With r2SCAN, we obtain for a (010) thin film of Ni2GaP (thickness: approx. 8 Å, indexing: ordered cell) a DOS within ~0.2 eV of EF of 0.535 states/eV per atom.